crystal & system & method & remark & O 1s binding energy shift without final-state effects, relative to the O average in the defect-free film [eV] & ΔE_B(O 1s, initial state) with respect to the same site in the defect-free cell [eV] \\
\hline
non-crystalline Ga-Zn oxide of metal composition Ga:Zn = 1:1 & O atom (bonded to 2 Ga and 2 Zn; to 1 Ga and 2 Zn without the defect; 1.67 Å from the defect) at an O vacancy holding one H (charge +1; as H on metal; the missing O was bonded to 2 Ga and 1 Zn; nearest metals Ga at 1.6 Å, Ga at 2.0 Å, Zn at 2.5 Å, Zn at 3.1 Å and Zn at 3.3 Å) & DFT-r2SCAN & not checked against measurements; a learned potential made the glass; without the cell's charged background, about 0.2 eV higher per unit of positive charge; with the core hole its sign may differ & 0.88 & 1.20 \\
amorphous Ga-Zn oxide (Ga:Zn = 1:5) & O atom (bonded to 1 Ga and 3 Zn; 3.64 Å from the defect) at interstitial H (charge +1; as a hydroxyl; nearest metals Zn at 2.5 Å, Zn at 2.5 Å, Zn at 2.6 Å, Zn at 2.8 Å and Zn at 2.9 Å) & DFT-r2SCAN & not checked against measurements; a learned potential made the glass; includes a lasting rearrangement of the glass; without the cell's charged background, about 0.2 eV higher per unit of positive charge; with the core hole its sign may differ & 0.38 & -0.19 \\
non-crystalline In-Ga oxide of metal composition In:Ga = 1:5 & O atom (bonded to 3 Ga; 3.69 Å from the defect) at an O vacancy (charge +2; the missing O was bonded to 3 Ga; nearest metals Ga at 1.9 Å, Ga at 1.9 Å, Ga at 2.0 Å, Ga at 3.5 Å and Ga at 3.6 Å) & DFT-r2SCAN & not checked against measurements; a learned potential made the glass; without the cell's charged background, about 0.2 eV higher per unit of positive charge; with the core hole its sign may differ & -0.14 & 0.30 \\
non-crystalline In-Zn oxide of metal composition In:Zn = 1:2 & O atom (bonded to 4 Zn; 3.52 Å from the defect) at interstitial H (charge +1; as a hydroxyl; nearest metals Zn at 2.4 Å, Zn at 2.5 Å, Zn at 2.6 Å, In at 2.7 Å and Zn at 3.0 Å) & DFT-r2SCAN & not checked against measurements; a learned potential made the glass; without the cell's charged background, about 0.2 eV higher per unit of positive charge; with the core hole its sign may differ & 0.17 & 0.07 \\
amorphous mixed oxide of indium, gallium and zinc in the atomic proportions 1:3:2 & O atom (bonded to 2 Ga and 1 Zn; 2.73 Å from the defect) at interstitial H (charge -1; as a hydroxyl; nearest metals Ga at 2.4 Å, Zn at 2.4 Å, In at 2.7 Å, Ga at 3.0 Å and Ga at 3.0 Å) & DFT-r2SCAN & not checked against measurements; a learned potential made the glass; metals trap two of the electrons, and in HSE06 such forms are almost never as stable as charge +1; without the cell's charged background, about 0.2 eV higher per unit of positive charge; with the core hole its sign may differ & 0.09 & 0.00 \\
non-crystalline In-Zn oxide of metal composition In:Zn = 5:1 & O atom (bonded to 2 In and 1 Zn; to 3 In and 1 Zn without the defect; 2.92 Å from the defect) at interstitial H (charge -1; as H on metal; nearest metals Zn at 1.7 Å, In at 2.2 Å, In at 2.4 Å, Zn at 3.1 Å and In at 3.1 Å) & DFT-r2SCAN & not checked against measurements; a learned potential made the glass; usually not the lowest form at this charge; includes a lasting rearrangement of the glass; without the cell's charged background, about 0.2 eV higher per unit of positive charge; with the core hole its sign may differ & 0.06 & -0.12 \\
a-InGaZnO₄ & O atom (bonded to 3 Ga; 3.62 Å from the defect) at an O vacancy holding one H (charge -1; as H on metal; the missing O was bonded to 1 In and 2 Ga; nearest metals Ga at 1.7 Å, Ga at 1.8 Å, In at 2.4 Å, Zn at 2.8 Å and Zn at 3.2 Å) & DFT-r2SCAN & not checked against measurements; a learned potential made the glass; metals trap two of the electrons, and in HSE06 such forms are almost never as stable as charge +1; without the cell's charged background, about 0.2 eV higher per unit of positive charge; with the core hole its sign may differ & -0.03 & -0.11 \\
a-In₂O₃ & O atom (bonded to 3 In; 3.81 Å from the defect) at interstitial H (charge +1; as a hydroxyl; nearest metals In at 2.5 Å, In at 2.6 Å, In at 2.7 Å, In at 2.8 Å and In at 2.9 Å) & DFT-r2SCAN & not checked against measurements; a learned potential made the glass; without the cell's charged background, about 0.2 eV higher per unit of positive charge; with the core hole its sign may differ & 0.04 & 0.24 \\
non-crystalline In-Ga oxide of metal composition In:Ga = 1:1 & O atom (bonded to 2 In and 1 Ga; 3.79 Å from the defect) at interstitial H (charge +1; as a hydroxyl; nearest metals In at 2.5 Å, Ga at 2.5 Å, Ga at 2.7 Å, Ga at 3.1 Å and Ga at 3.1 Å) & DFT-r2SCAN & not checked against measurements; a learned potential made the glass; includes a lasting rearrangement of the glass; without the cell's charged background, about 0.2 eV higher per unit of positive charge; with the core hole its sign may differ & -0.15 & 0.04 \\
amorphous In-Ga oxide (In:Ga = 2:1) & O atom (neighbours Ga at 1.96 Å (which has 5 O), In at 2.11 Å (5 O), In at 2.19 Å (5 O); 2.8 Å from the defect) at an O vacancy holding one H (charge +1; as H on metal; the missing O was bonded to 2 In and 1 Ga; nearest metals Ga at 1.9 Å, In at 2.1 Å, In at 2.4 Å, Ga at 3.0 Å and In at 3.1 Å) & DFT-r2SCAN & not checked against measurements; a learned potential made the glass; without the cell's charged background, about 0.2 eV higher per unit of positive charge; with the core hole its sign may differ & -0.16 & 0.39 \\
amorphous Ga-Zn oxide (Ga:Zn = 5:1) & O atom (bonded to 3 Ga; 2.77 Å from the defect) at an O vacancy (charge +2; the missing O was bonded to 3 Ga; nearest metals Ga at 2.2 Å, Ga at 2.4 Å, Ga at 2.5 Å, Ga at 2.5 Å and Ga at 2.8 Å) & DFT-r2SCAN & not checked against measurements; a learned potential made the glass; includes a lasting rearrangement of the glass; without the cell's charged background, about 0.2 eV higher per unit of positive charge; with the core hole its sign may differ & 0.24 & 0.30 \\
non-crystalline In-Ga oxide of metal composition In:Ga = 3:1 & O atom (bonded to 4 In; 3.44 Å from the defect) at an O vacancy holding one H (charge +1; as H on metal; the missing O was bonded to 3 In; nearest metals In at 2.2 Å, In at 2.5 Å, In at 2.6 Å, In at 2.8 Å and Ga at 3.0 Å) & DFT-r2SCAN & not checked against measurements; a learned potential made the glass; without the cell's charged background, about 0.2 eV higher per unit of positive charge; with the core hole its sign may differ & 0.37 & 0.10 \\
non-crystalline Ga-Zn oxide of metal composition Ga:Zn = 1:2 & O atom (bonded to 1 Ga and 2 Zn; 3.96 Å from the defect) at interstitial H (charge -1; as H on metal; nearest metals Zn at 1.7 Å, Zn at 1.7 Å, Zn at 2.6 Å, Ga at 2.7 Å and Zn at 2.7 Å) & DFT-r2SCAN & not checked against measurements; a learned potential made the glass; usually not the lowest form at this charge; without the cell's charged background, about 0.2 eV higher per unit of positive charge; with the core hole its sign may differ & -0.48 & -0.45 \\
amorphous mixed oxide of indium, gallium and zinc in the atomic proportions 5:1:6 & O atom (bonded to 2 In, 1 Ga and 1 Zn; 3.04 Å from the defect) at an O vacancy holding two H (charge 0; as one H on metal and a hydroxyl; the missing O was bonded to 2 In and 1 Ga; nearest metals Ga at 1.9 Å, In at 2.3 Å, In at 2.5 Å, Zn at 3.2 Å and Zn at 3.8 Å) & DFT-r2SCAN & not checked against measurements; a learned potential made the glass; it may ionize in a larger cell; with the core hole its sign may differ & 0.26 & 0.06 \\
amorphous mixed oxide of indium, gallium and zinc in the atomic proportions 1:2:1 & O atom (bonded to 2 In, 1 Ga and 1 Zn; 2.68 Å from the defect) at an O vacancy (charge 0; the missing O was bonded to 2 In and 1 Ga; nearest metals Zn at 1.5 Å, Ga at 1.8 Å, In at 2.2 Å, In at 2.4 Å and In at 3.7 Å) & DFT-r2SCAN & not checked against measurements; a learned potential made the glass; with the core hole its sign may differ & -0.27 & 0.18 \\
amorphous Ga-Zn oxide (Ga:Zn = 2:1) & O atom (neighbours Ga at 1.79 Å (which has 4 O), Ga at 1.82 Å (4 O), Zn at 2.10 Å (5 O); 3.01 Å from the defect) at an O vacancy (charge +2; the missing O was bonded to 3 Ga; nearest metals Ga at 2.0 Å, Ga at 2.5 Å, Ga at 3.1 Å, Ga at 3.5 Å and Ga at 3.5 Å) & DFT-r2SCAN & not checked against measurements; a learned potential made the glass; without the cell's charged background, about 0.2 eV higher per unit of positive charge; with the core hole its sign may differ & -0.20 & -0.31 \\
amorphous mixed oxide of indium, gallium and zinc in the atomic proportions 4:1:1 & O atom (bonded to 2 In and 2 Ga; 2.75 Å from the defect) at an O vacancy holding one H (charge +1; as H on metal; the missing O was bonded to 2 In and 1 Ga; nearest metals Ga at 1.7 Å, In at 2.4 Å, In at 2.6 Å, In at 3.3 Å and In at 3.6 Å) & DFT-r2SCAN & not checked against measurements; a learned potential made the glass; without the cell's charged background, about 0.2 eV higher per unit of positive charge; with the core hole its sign may differ & 0.42 & 0.02 \\
amorphous mixed oxide of indium, gallium and zinc in the atomic proportions 3:1:2 & O atom (bonded to 2 In and 1 Ga; 2.38 Å from the defect) at interstitial H (charge -1; as H on metal; nearest metals Zn at 1.7 Å, In at 1.8 Å, In at 2.8 Å, In at 2.8 Å and Ga at 3.4 Å) & DFT-r2SCAN & not checked against measurements; a learned potential made the glass; usually not the lowest form at this charge; without the cell's charged background, about 0.2 eV higher per unit of positive charge; with the core hole its sign may differ & -0.65 & 0.02 \\
amorphous In-Ga-Zn oxide (In:Ga:Zn = 10:1:1) & O atom (bonded to 3 In and 1 Zn; 3.93 Å from the defect) at interstitial H (charge -1; as H on metal; nearest metals Ga at 1.6 Å, In at 2.9 Å, In at 3.1 Å, Zn at 3.2 Å and In at 3.3 Å) & DFT-r2SCAN & not checked against measurements; a learned potential made the glass; the structure isn't a minimum in HSE06; usually not the lowest form at this charge; without the cell's charged background, about 0.2 eV higher per unit of positive charge; with the core hole its sign may differ & 0.09 & 0.02 \\
a-Ga₂O₃ & O atom (bonded to 3 Ga; 2.65 Å from the defect) at an O vacancy holding one H (charge -1; as H on metal; the missing O was bonded to 3 Ga; nearest metals Ga at 2.0 Å, Ga at 2.0 Å, Ga at 2.6 Å, Ga at 2.7 Å and Ga at 3.0 Å) & DFT-r2SCAN & not checked against measurements; a learned potential made the glass; metals trap two of the electrons; without the cell's charged background, about 0.2 eV higher per unit of positive charge; with the core hole its sign may differ & -0.47 & -0.05 \\
amorphous mixed oxide of indium, gallium and zinc in the atomic proportions 3:2:1 & O atom (bonded to 3 In; to 4 In without the defect; 2.41 Å from the defect) at an O vacancy holding one H (charge +1; as H on metal; the missing O was bonded to 2 In, 1 Ga and 1 Zn; nearest metals Ga at 1.9 Å, Zn at 2.1 Å, In at 2.3 Å, In at 2.7 Å and In at 3.2 Å) & DFT-r2SCAN & not checked against measurements; a learned potential made the glass; without the cell's charged background, about 0.2 eV higher per unit of positive charge; with the core hole its sign may differ & -0.06 & 0.18 \\
non-crystalline In-Zn oxide of metal composition In:Zn = 2:1 & O atom (bonded to 3 In and 1 Zn; 3.03 Å from the defect) at interstitial H (charge -1; as a hydroxyl; nearest metals In at 2.4 Å, In at 2.7 Å, In at 2.7 Å, In at 3.3 Å and In at 3.4 Å) & DFT-r2SCAN & not checked against measurements; a learned potential made the glass; it may ionize in a larger cell; metals trap two of the electrons, and in HSE06 such forms are almost never as stable as charge +1; without the cell's charged background, about 0.2 eV higher per unit of positive charge; with the core hole its sign may differ & 0.20 & 0.07 \\
amorphous mixed oxide of indium, gallium and zinc in the atomic proportions 1:3:6 & O atom (bonded to 1 In, 1 Ga and 1 Zn; 3.16 Å from the defect) at an O vacancy (charge 0; the missing O was bonded to 4 Zn; nearest metals Zn at 1.6 Å, Zn at 1.8 Å, Zn at 1.9 Å, Zn at 2.6 Å and Ga at 3.5 Å) & DFT-r2SCAN & not checked against measurements; a learned potential made the glass; with the core hole its sign may differ & 0.15 & 0.10 \\
amorphous mixed oxide of indium, gallium and zinc in the atomic proportions 1:4:1 & O atom (bonded to 2 Ga and 1 Zn; 3.11 Å from the defect) at an O vacancy (charge 0; the missing O was bonded to 3 Ga and 1 Zn; nearest metals Ga at 1.4 Å, Ga at 1.8 Å, Ga at 2.4 Å, Zn at 2.5 Å and Ga at 3.7 Å) & DFT-r2SCAN & not checked against measurements; a learned potential made the glass; with the core hole its sign may differ & -0.84 & -0.02 \\
amorphous In-Zn oxide (In:Zn = 1:5) & O atom (neighbours Zn at 1.91 Å (which has 4 O), Zn at 1.98 Å (5 O), Zn at 2.05 Å (5 O), In at 2.21 Å (6 O); 3.62 Å from the defect) at an O vacancy holding two H (charge 0; as two H on metals; the missing O was bonded to 2 In and 2 Zn; nearest metals Zn at 1.9 Å, In at 2.2 Å, In at 2.5 Å, Zn at 2.7 Å and Zn at 3.6 Å) & DFT-r2SCAN & not checked against measurements; a learned potential made the glass; with the core hole its sign may differ & -0.47 & -0.48 \\
amorphous In-Ga oxide (In:Ga = 1:2) & O atom (bonded to 2 In and 2 Ga; 3.99 Å from the defect) at interstitial H (charge -1; as a hydroxyl; nearest metals Ga at 2.3 Å, Ga at 2.5 Å, Ga at 2.5 Å, Ga at 2.6 Å and In at 3.0 Å) & DFT-r2SCAN & not checked against measurements; a learned potential made the glass; metals trap two of the electrons, and in HSE06 such forms are almost never as stable as charge +1; includes a lasting rearrangement of the glass; without the cell's charged background, about 0.2 eV higher per unit of positive charge; with the core hole its sign may differ & -0.29 & 0.12 \\
amorphous mixed oxide of indium, gallium and zinc in the atomic proportions 2:3:1 & O atom (bonded to 1 In, 1 Ga and 1 Zn; 3.51 Å from the defect) at interstitial H (charge -1; as H on metal; nearest metals Ga at 1.7 Å, Zn at 1.8 Å, Ga at 2.7 Å, Ga at 3.1 Å and In at 3.2 Å) & DFT-r2SCAN & not checked against measurements; a learned potential made the glass; usually not the lowest form at this charge; without the cell's charged background, about 0.2 eV higher per unit of positive charge; with the core hole its sign may differ & -0.21 & -0.05 \\
amorphous mixed oxide of indium, gallium and zinc in the atomic proportions 2:1:3 & O atom (bonded to 1 In, 1 Ga and 1 Zn; 3.51 Å from the defect) at interstitial H (charge -1; as a hydroxyl; nearest metals Zn at 2.5 Å, In at 2.7 Å, Zn at 2.7 Å, Zn at 2.8 Å and In at 3.1 Å) & DFT-r2SCAN & not checked against measurements; a learned potential made the glass; metals trap two of the electrons, and in HSE06 such forms are almost never as stable as charge +1; includes a lasting rearrangement of the glass; without the cell's charged background, about 0.2 eV higher per unit of positive charge; with the core hole its sign may differ & -0.08 & -0.30 \\
amorphous mixed oxide of indium, gallium and zinc in the atomic proportions 2:1:1 & O atom (bonded to 2 In and 2 Zn; 3.74 Å from the defect) at an O vacancy holding one H (charge +1; as H on metal; the missing O was bonded to 3 In; nearest metals In at 1.9 Å, In at 2.1 Å, In at 2.3 Å, In at 3.1 Å and Ga at 3.3 Å) & DFT-r2SCAN & not checked against measurements; a learned potential made the glass; without the cell's charged background, about 0.2 eV higher per unit of positive charge; with the core hole its sign may differ & 0.53 & -0.02 \\
amorphous In-Ga-Zn oxide (In:Ga:Zn = 5:1:3) & O atom (bonded to 4 In; to 3 In without the defect; 2.93 Å from the defect) at an O vacancy holding one H (charge -1; as H on metal; the missing O was bonded to 2 In and 2 Zn; nearest metals In at 1.6 Å, In at 2.0 Å, Zn at 2.1 Å, Zn at 3.2 Å and Zn at 3.5 Å) & DFT-r2SCAN & not checked against measurements; a learned potential made the glass; metals trap two of the electrons, and in HSE06 such forms are almost never as stable as charge +1; without the cell's charged background, about 0.2 eV higher per unit of positive charge; with the core hole its sign may differ & 0.09 & 0.44 \\
amorphous In-Ga-Zn oxide (In:Ga:Zn = 1:1:2) & O atom (bonded to 1 Ga and 2 Zn; 3.23 Å from the defect) at an O vacancy holding one H (charge -1; as H on metal; the missing O was bonded to 1 Ga and 2 Zn; nearest metals Zn at 1.6 Å, Ga at 1.7 Å, Zn at 2.1 Å, Zn at 3.2 Å and Ga at 3.3 Å) & DFT-r2SCAN & not checked against measurements; a learned potential made the glass; it may ionize in a larger cell; metals trap two of the electrons, and in HSE06 such forms are almost never as stable as charge +1; without the cell's charged background, about 0.2 eV higher per unit of positive charge; with the core hole its sign may differ & -0.14 & 0.07 \\